DFT results

r2SCAN meta-GGA gives GaAlIn2Se6 (P1) (at 8 GPa) a static dielectric constant of 11.
DFT (PBEsol) predicts that SnInNaF6 (P312) has a static dielectric constant of 9.
r2SCAN meta-GGA gives Au2Al2SSe3 (C2) a static dielectric constant of 10.
r2SCAN meta-GGA gives RbK3F4 (Cmmm) a static dielectric constant of 6.
DFT (PBEsol) predicts that In3YN4 (P-43m) (remark: doubtful) has a static dielectric constant of 13.
DFT (PBEsol) predicts that ZnMgSeS (P1) (+2.4% biaxial strain in the (001) plane, other dimensions held) has a static dielectric constant of 10.
DFT (PBEsol) gives CdLiP (R-3m) (remark: doubtful) a static dielectric constant of 18.
DFT (PBEsol) gives barium dioxide (BaO2) (Cmcm) (-3.6% uniaxial strain along [010], other dimensions held) a static dielectric constant of 8. In the lab, unstrained BaO2 (C11, I4/mmm) shows a static permittivity of 10.7 (at 2 MHz).
r2SCAN meta-GGA predicts that Ga2Al2S2Te3Se (P1) has a static dielectric constant of 10.
r2SCAN meta-GGA predicts that SnCdK2S4 (I-42m) (+1.5% biaxial strain in the (110) plane, other dimensions held) has a static dielectric constant of 9.
r2SCAN meta-GGA predicts that BaHOCl (P63mc) (on the lattice of BaHOBr) has a static dielectric constant of 7.
r2SCAN meta-GGA gives VCu3S3Se (R3m) (+0.75% uniaxial strain along [11-20]) a static dielectric constant of 7.
DFT (PBEsol) gives KAsS2 (P-3m1) a static dielectric constant of 165.
DFT (PBEsol) gives CsSbTe2 (R3m) (remark: doubtful) a static dielectric constant of 34.
r2SCAN+D3(BJ)-ATM gives SrCsCO3F (P-6m2) (+1.5% biaxial strain in the (11-20) plane, other dimensions held) a static dielectric constant of 7.
DFT (PBEsol) predicts that PtZn2O4 (Cmmm) (remark: doubtful) has a static dielectric constant of 15.
r2SCAN+D3(BJ) predicts that PtBr2ClI (C2/m) (remark: doubtful) has a static dielectric constant of 14.
DFT (PBEsol) gives zinc-blende ZnSe (F-43m) (+3% uniaxial strain along [001], other dimensions held) (remark: doubtful) a static dielectric constant of 11. Experiment gives unstrained ZnSe (F-43m) a static permittivity of 9 (radar frequency).
AM05 gives Ag2BrCl (Cmmm) (remark: doubtful) a static dielectric constant of 7.
DFT (PBEsol) predicts that Cs2RbAs (Fm-3m) (remark: doubtful) has a static dielectric constant of 26.
DFT (PBEsol) predicts that magnesium silicon arsenide (MgSiAs2) (Pna2_1) has a static dielectric constant of 12.
r2SCAN+D3(BJ) gives barium metaniobate (BaNb2O6) (C2/m) a static dielectric constant of 16. Measurements on BaNb2O6 (hexagonal) find a static permittivity of 42 (ceramic, at microwave frequencies).
DFT (PBEsol) predicts that Pt2ZnMgO6 (R3) (remark: doubtful) has a static dielectric constant of 13.
DFT (PBEsol) gives Y2S3 (R-3) a static dielectric constant of 15.